Simulation summary

r²SCAN run on intermetallic GdMg2Ni9 in R-3m finished: ΔHf = -0.22 eV atom⁻¹
r²SCAN+rVV10 run on C24H26Co in P-1 finished: ΔHf = -0.04 eV atom⁻¹